- solid Ta2(OiPr)8(OMe)2, molecular crystal, SG P-1, 1 f.u./primitive cell: rev-vdW-DF2 mean Ta–O bond distance 2.000 Å, mean bridged Ta-Ta distance 3.499 Å, intermolecular d_min(C···H) 2.82 Å, minimum intermolecular H–H distance 2.25 Å, minimum intermolecular C–C distance 3.74 Å